Task: estimate the r²SCAN result for a Pb_Sb center (3-fold site) in a sheet of Sc2Sb2Se3Te3 (12.5% Pb-doped).
Answer: height between the outermost atoms 7.140 Å, mean distance from the doped site to its 3 nearest neighbours 3.005 Å and change in area per atom -0.692 %

Task: estimate the HSE result for a neutral Si vacancy (site 1 of 2) in a sheet of SiAs2 (48-atom cell).
Answer: height between the outermost atoms 6.096 Å, mean outward shift of the defect site's first shell of neighbours -0.570 Å and largest shift of a host atom 1.278 Å

Task: estimate the r²SCAN result for a Ti_Mo⁰ center (site 2 of 4) in a sheet of TiMo4S8Se2 (30-atom simulation cell).
Answer: height between the outermost atoms 3.318 Å, mean outward shift of the defect site's first shell of neighbours 0.009 Å and largest shift of a host atom 0.096 Å

Q: What does GGA-PBEsol give for a Sc_Br⁰ center in a sheet of scandium oxide bromide (24-atom simulation cell)?
A: The height between the outermost atoms is 6.355 Å, the mean outward shift of the defect site's first shell of neighbours is -0.056 Å and the largest shift of a host atom is 1.010 Å.

Q: What does GGA-PBEsol give for a (010) thin film of Ag2PdF4 (ca. 9 Å thick, in the ordered crystal's own setting, outermost F sites occupied by H)?
A: The height between the outermost atoms is 7.601 Å and the distance from a replaced site to the nearest atom of the rest of the film is 1.582 Å.

Task: estimate the r²SCAN result for a N_O center in a sheet of CdSn2O2Br2 (25% N-doped).
Answer: height between the outermost atoms 4.132 Å, mean distance from the doped site to its 4 nearest neighbours 2.181 Å and change in area per atom -0.839 %

Q: What does r²SCAN give for a Sb_Se⁰ center in a sheet of SbSe2 (48-atom simulation cell)?
A: The height between the outermost atoms is 4.086 Å, the mean outward shift of the defect site's first shell of neighbours is 0.210 Å and the largest shift of a host atom is 1.185 Å.

Task: estimate the HSE result for a V_Te⁰ center (site 3 of 4) in a sheet of rhenium ditelluride (36-atom simulation cell).
Answer: height between the outermost atoms 4.128 Å, mean outward shift of the defect site's first shell of neighbours -0.003 Å and largest shift of a host atom 0.185 Å

Q: What does GGA-PBEsol give for a (110) film of SrTiF6 (about 9 Å thick (on the ordered crystal's own axes), with H for the outermost F)?
A: The height between the outermost atoms is 8.853 Å and the distance from a replaced site to the nearest atom of the rest of the film is 1.718 Å.

Task: estimate the HSE06+D3 result for a two-dimensional crystal of monoclinic YHSe2 (#11) (1-layer).
Answer: height between the outermost atoms 6.702 Å, lattice constant a 4.152 Å and lattice constant b 5.605 Å

Task: estimate the HSE result for a V_Mo⁰ center in a sheet of MnTeMoO6 (36-atom simulation cell).
Answer: height between the outermost atoms 8.268 Å

Q: What does r²SCAN give for a V_In⁰ center in a sheet of InGeS3 (30-atom simulation cell)?
A: The height between the outermost atoms is 8.531 Å, the mean outward shift of the defect site's first shell of neighbours is -0.047 Å and the largest shift of a host atom is 0.393 Å.

Task: estimate the r²SCAN result for a V_S⁰ center (next to 1 Ti and 2 Zr) in a sheet of Zr2TiS6 (27-atom simulation cell).
Answer: height between the outermost atoms 3.077 Å, mean outward shift of the defect site's first shell of neighbours 0.327 Å and largest shift of a host atom 0.331 Å

Task: estimate the r²SCAN result for a neutral Se vacancy (site 1 of 4) in a sheet of Zr3TaSe8 (36-atom cell).
Answer: height between the outermost atoms 3.429 Å, mean outward shift of the defect site's first shell of neighbours 0.405 Å and largest shift of a host atom 0.493 Å

Q: What does GGA-PBEsol give for a V_F⁰ center (site 1 of 6) in a sheet of ZnBi2F12 (30-atom simulation cell)?
A: The height between the outermost atoms is 8.120 Å, the mean outward shift of the defect site's first shell of neighbours is 0.719 Å and the largest shift of a host atom is 1.446 Å.

Task: estimate the GGA-PBEsol result for a (111) thin film of tantalum dihydride (≈10 Å thick, H → Cl substitution at the outermost H sites).
Answer: height between the outermost atoms 11.35 Å and distance from a replaced site to the nearest atom of the rest of the film 2.534 Å

Task: estimate the HSE result for a S_Te center in a sheet of Zr3Se4Te2 (25% S-doped).
Answer: height between the outermost atoms 3.740 Å, mean distance from the doped site to its 3 nearest neighbours 2.559 Å and change in area per atom -1.377 %

Task: estimate the r²SCAN result for a V_S⁰ center (next to 3 Zr) in a sheet of ordered Zr0.75Ti0.25S2 (36-atom simulation cell).
Answer: height between the outermost atoms 3.160 Å, mean outward shift of the defect site's first shell of neighbours 0.375 Å and largest shift of a host atom 0.380 Å

Task: estimate the GGA-PBEsol result for a V_S⁰ center (site 2 of 3) in a sheet of MnNb2S6 (27-atom simulation cell) (remark: not the ground state).
Answer: height between the outermost atoms 3.667 Å, mean outward shift of the defect site's first shell of neighbours 0.095 Å and largest shift of a host atom 0.318 Å

Q: What does GGA-PBEsol give for a (010) thin film of Cs2HOCl (ca. 9 Å thick, in the ordered crystal's own setting, outermost Cs sites occupied by K)?
A: The height between the outermost atoms is 8.566 Å and the distance from a replaced site to the nearest atom of the rest of the film is 2.663 Å.

Task: estimate the GGA-PBEsol result for a Se_Cl⁰ center in a sheet of AsSeCl (36-atom simulation cell).
Answer: height between the outermost atoms 3.213 Å, mean outward shift of the defect site's first shell of neighbours -0.104 Å and largest shift of a host atom 0.128 Å

Task: estimate the r²SCAN result for an I_Br⁰ center in a sheet of Bi2O2BrI (24-atom simulation cell).
Answer: height between the outermost atoms 6.262 Å, mean outward shift of the defect site's first shell of neighbours -0.003 Å and largest shift of a host atom 0.010 Å

Q: What does r²SCAN give for a V_Se⁰ center (next to 3 Mo) in a sheet of NbMo2Se6 (27-atom simulation cell)?
A: The height between the outermost atoms is 3.406 Å, the mean outward shift of the defect site's first shell of neighbours is -0.024 Å and the largest shift of a host atom is 0.111 Å.

Task: estimate the r²SCAN result for a V_Cl⁰ center in a sheet of CaO4Cl2 (28-atom simulation cell).
Answer: height between the outermost atoms 4.431 Å, mean outward shift of the defect site's first shell of neighbours -0.378 Å and largest shift of a host atom 0.676 Å

Task: estimate the HSE result for a neutral S vacancy (next to 1 In and 2 Sc) in a sheet of ScInS3 (20-atom cell).
Answer: height between the outermost atoms 7.240 Å, mean outward shift of the defect site's first shell of neighbours -0.061 Å and largest shift of a host atom 0.698 Å

Q: What does HSE give for a V_Zr⁰ center (next to 4 S and 2 Se) in a sheet of Zr3S2Se3Te (27-atom simulation cell)?
A: The height between the outermost atoms is 3.664 Å, the mean outward shift of the defect site's first shell of neighbours is 0.350 Å and the largest shift of a host atom is 1.214 Å.

Q: What does GGA-PBEsol give for a P_S⁰ center (site 3 of 3) in a sheet of AgP2VS6 (20-atom simulation cell) (remark: not the ground state)?
A: The height between the outermost atoms is 3.755 Å, the mean outward shift of the defect site's first shell of neighbours is -0.022 Å and the largest shift of a host atom is 0.128 Å.

Q: What does GGA-PBEsol give for a (010) film of AgCo2NiF8 (about 10 Å thick (on the ordered crystal's own axes), with H for the outermost F)?
A: The height between the outermost atoms is 8.623 Å and the distance from a replaced site to the nearest atom of the rest of the film is 1.711 Å.

Task: estimate the r²SCAN result for an I_S center (site 2 of 3) in a sheet of MoVS3Se (5.56% I-doped).
Answer: height between the outermost atoms 3.586 Å, mean distance from the doped site to its 3 nearest neighbours 2.771 Å and change in area per atom 1.086 %

Task: estimate the HSE06+D3 result for a two-dimensional crystal of rhombohedral TaSe2H (#160) (3L).
Answer: height between the outermost atoms 16.98 Å and mean spacing of the layers 6.752 Å

Q: What does HSE give for a neutral Se vacancy in a sheet of Ga2TeSe (32-atom cell)?
A: The height between the outermost atoms is 5.286 Å, the mean outward shift of the defect site's first shell of neighbours is -0.259 Å and the largest shift of a host atom is 0.653 Å.

Q: What does r²SCAN give for a v_Se⁰ center (site 1 of 5) in a sheet of V2Sn2S3Se5 (36-atom simulation cell)?
A: The height between the outermost atoms is 3.343 Å, the mean outward shift of the defect site's first shell of neighbours is 0.237 Å and the largest shift of a host atom is 0.347 Å.